- Rb2SrZn2Se2S2 (Cm): DFT (r2SCAN) nearest-neighbor distance averaged over S atoms 2.354 Å, nearest-neighbor distance averaged over Se atoms 2.460 Å